First-principles data

- rutile germania in P42/mnm, point defect W_Ge, in its lowest form at each charge: hybrid DFT (HSE06) (remark: not checked against measurements) lowest eigenvalue of the elastic dipole tensor in charge state +2, with the Fermi level at the VBM (positive for lattice expansion) 4.8 eV, middle principal elastic dipole moment at charge +2, Fermi level at VBM (sign convention: positive expands the crystal) 12.3 eV, largest elastic dipole eigenvalue at charge +2, Fermi energy at the valence-band maximum (positive if the lattice expands) 16.4 eV
- theta-aluminum oxide, H_i–Mg_Al center, in its lowest form at each charge: DFT (r2SCAN) (remark: not checked against measurements) minimum principal component of the elastic dipole tensor for q = 0 (positive = expansive) 2.9 eV, P2 (q = 0), elastic dipole tensor eigenvalue with P1 ≤ P2 ≤ P3 (positive for expansion) 9.7 eV, elastic dipole tensor, max. principal value (q = 0, > 0 for expansion) 11.7 eV
- 4H-silicon carbide in P63mc, point defect Ni_i, in its lowest form at each charge: DFT (r2SCAN) (remark: not checked against measurements) lowest eigenvalue of the elastic dipole tensor in charge state +2, with the Fermi level at the VBM (positive for lattice expansion) 3.0 eV, middle principal elastic dipole moment at charge +2, Fermi level at VBM (sign convention: positive expands the crystal) 15.2 eV, largest elastic dipole eigenvalue at charge +2, Fermi energy at the valence-band maximum (positive if the lattice expands) 15.2 eV
- BN in F-43m, C on B's site next to a vacancy of B, in its lowest form at each charge: DFT (r2SCAN) (remark: not checked against measurements) minimum principal component of the elastic dipole tensor for q = 0 (positive = expansive) -4.1 eV, P2 (q = 0), elastic dipole tensor eigenvalue with P1 ≤ P2 ≤ P3 (positive for expansion) -3.2 eV, elastic dipole tensor, max. principal value (q = 0, > 0 for expansion) 6.2 eV
- B20 CoSi in P213, Zn on Co's site: DFT-PBEsol (remark: not checked against measurements) lowest eigenvalue of the elastic dipole tensor (positive for lattice expansion) 7.0 eV, P2, elastic dipole tensor eigenvalue with P1 ≤ P2 ≤ P3 (positive for expansion) 7.0 eV, P1 (elastic dipole principal values ordered P1 ≥ P2 ≥ P3, positive for dilatation of the crystal) 10.3 eV
- m-hafnia, point defect Hg_Hf, in its lowest form at each charge: hybrid DFT (HSE06) (remark: not checked against measurements) lowest eigenvalue of the elastic dipole tensor in charge state -2, with the Fermi level at the VBM (positive for lattice expansion) 8.7 eV, middle principal elastic dipole moment at charge -2, Fermi level at VBM (sign convention: positive expands the crystal) 13.4 eV, largest elastic dipole eigenvalue at charge -2, Fermi energy at the valence-band maximum (positive if the lattice expands) 20.0 eV
- HfSiO4 in I41/amd, Ti on Hf's site, in its lowest form at each charge: DD-r2SCAN (remark: the supercell may bias an open shell's anisotropy; not checked against measurements) lowest eigenvalue of the elastic dipole tensor in charge state -2, with the Fermi level at the VBM (positive for lattice expansion) 7.7 eV, middle principal elastic dipole moment at charge -2, Fermi level at VBM (sign convention: positive expands the crystal) 10.0 eV, largest elastic dipole eigenvalue at charge -2, Fermi energy at the valence-band maximum (positive if the lattice expands) 14.5 eV
- HfZrO4 (HZO) in Pc, point defect Al_i, an ordered alloy, in the lowest form on its migration path: DFT-PBEsol (remark: a rival form or path lies close; not checked against measurements) lowest eigenvalue of the elastic dipole tensor in charge state +3, with the Fermi level at the VBM (positive for lattice expansion) 10.6 eV, middle principal elastic dipole moment at charge +3, Fermi level at VBM (sign convention: positive expands the crystal) 15.2 eV, largest elastic dipole eigenvalue at charge +3, Fermi energy at the valence-band maximum (positive if the lattice expands) 35.1 eV
- wurtzite gallium nitride, point defect Ge_N, in its lowest form at each charge: hybrid DFT (HSE06) (remark: not checked against measurements) lowest eigenvalue of the elastic dipole tensor in charge state -1, with the Fermi level at the VBM (positive for lattice expansion) 23.1 eV, middle principal elastic dipole moment at charge -1, Fermi level at VBM (sign convention: positive expands the crystal) 23.1 eV, largest elastic dipole eigenvalue at charge -1, Fermi energy at the valence-band maximum (positive if the lattice expands) 26.6 eV
- wurtzite AlN in P63mc, Y on Al's site next to a vacancy of Al, in the lowest form on its migration path: DFT-PBEsol (remark: a rival form or path lies close; not checked against measurements) lowest eigenvalue of the elastic dipole tensor in charge state -3, with the Fermi level at the VBM (positive for lattice expansion) -12.7 eV, middle principal elastic dipole moment at charge -3, Fermi level at VBM (sign convention: positive expands the crystal) 38.4 eV, largest elastic dipole eigenvalue at charge -3, Fermi energy at the valence-band maximum (positive if the lattice expands) 40.4 eV
- diamond cubic Si in Fd-3m, interstitial Rh, in its lowest form at each charge: hybrid DFT (HSE06) lowest eigenvalue of the elastic dipole tensor in charge state -1, with the Fermi level at the VBM (positive for lattice expansion) 2.4 eV, middle principal elastic dipole moment at charge -1, Fermi level at VBM (sign convention: positive expands the crystal) 3.6 eV, largest elastic dipole eigenvalue at charge -1, Fermi energy at the valence-band maximum (positive if the lattice expands) 3.6 eV
- InGaZnO4 in P2/m, Ir on Ga's site, with its cations ordered, in its lowest form at each charge: hybrid DFT (HSE06) (remark: not checked against measurements) lowest eigenvalue of the elastic dipole tensor in charge state +2, with the Fermi level at the VBM (positive for lattice expansion) 5.9 eV, middle principal elastic dipole moment at charge +2, Fermi level at VBM (sign convention: positive expands the crystal) 9.4 eV, largest elastic dipole eigenvalue at charge +2, Fermi energy at the valence-band maximum (positive if the lattice expands) 13.7 eV
- alpha-quartz SiO2 in P3221, Cu on Si's site, in its lowest form at each charge: DFT (r2SCAN) (remark: the supercell may bias an open shell's anisotropy; not checked against measurements) lowest eigenvalue of the elastic dipole tensor in charge state -2, with the Fermi level at the VBM (positive for lattice expansion) 0.5 eV, middle principal elastic dipole moment at charge -2, Fermi level at VBM (sign convention: positive expands the crystal) 1.3 eV, largest elastic dipole eigenvalue at charge -2, Fermi energy at the valence-band maximum (positive if the lattice expands) 6.6 eV
- zinc-blende SiGe in F-43m, interstitial Ge, an ordered alloy, in its lowest form at each charge: hybrid DFT (HSE06) (remark: the same atoms are lower as another defect; not checked against measurements) minimum principal component of the elastic dipole tensor for q = 0 (positive = expansive) 5.6 eV, P2 (q = 0), elastic dipole tensor eigenvalue with P1 ≤ P2 ≤ P3 (positive for expansion) 7.5 eV, elastic dipole tensor, max. principal value (q = 0, > 0 for expansion) 15.4 eV
- bixbyite indium(III) oxide, H_i–Va_In center, in its lowest form at each charge: DD-r2SCAN (remark: not checked against measurements) lowest eigenvalue of the elastic dipole tensor in charge state -2, with the Fermi level at the VBM (positive for lattice expansion) -0.4 eV, middle principal elastic dipole moment at charge -2, Fermi level at VBM (sign convention: positive expands the crystal) 5.1 eV, largest elastic dipole eigenvalue at charge -2, Fermi energy at the valence-band maximum (positive if the lattice expands) 5.7 eV
- beta-gallium(III) oxide in C2/m, point defect Hf_Ga, in its lowest form at each charge: DD-r2SCAN (remark: not checked against measurements) lowest eigenvalue of the elastic dipole tensor in charge state +1, with the Fermi level at the VBM (positive for lattice expansion) 8.9 eV, middle principal elastic dipole moment at charge +1, Fermi level at VBM (sign convention: positive expands the crystal) 10.6 eV, largest elastic dipole eigenvalue at charge +1, Fermi energy at the valence-band maximum (positive if the lattice expands) 10.9 eV
- germanium-I, B_Ge–As_Ge center, in its lowest form at each charge: DFT (r2SCAN) minimum principal component of the elastic dipole tensor for q = 0 (positive = expansive) -9.6 eV, P2 (q = 0), elastic dipole tensor eigenvalue with P1 ≤ P2 ≤ P3 (positive for expansion) -9.6 eV, elastic dipole tensor, max. principal value (q = 0, > 0 for expansion) -9.3 eV
- Si2N2O (disilicon dinitride oxide) in Cmc21, point defect Fe_Si, in its lowest form at each charge: hybrid DFT (HSE06) (remark: the supercell may bias an open shell's anisotropy; not checked against measurements) minimum principal component of the elastic dipole tensor for q = 0 (positive = expansive) 0.3 eV, P2 (q = 0), elastic dipole tensor eigenvalue with P1 ≤ P2 ≤ P3 (positive for expansion) 5.7 eV, elastic dipole tensor, max. principal value (q = 0, > 0 for expansion) 7.5 eV
- beta-silicon nitride, O_i–P_Si center, in its lowest form at each charge: DFT (r2SCAN) (remark: the pair may not be bound; not checked against measurements) lowest eigenvalue of the elastic dipole tensor in charge state +1, with the Fermi level at the VBM (positive for lattice expansion) -1.9 eV, middle principal elastic dipole moment at charge +1, Fermi level at VBM (sign convention: positive expands the crystal) 2.0 eV, largest elastic dipole eigenvalue at charge +1, Fermi energy at the valence-band maximum (positive if the lattice expands) 16.3 eV
- cubic yttria in Ia-3, point defect Ge_Y, in its lowest form at each charge: DFT (r2SCAN) (remark: not checked against measurements) lowest eigenvalue of the elastic dipole tensor in charge state -1, with the Fermi level at the VBM (positive for lattice expansion) 2.7 eV, middle principal elastic dipole moment at charge -1, Fermi level at VBM (sign convention: positive expands the crystal) 5.3 eV, largest elastic dipole eigenvalue at charge -1, Fermi energy at the valence-band maximum (positive if the lattice expands) 7.5 eV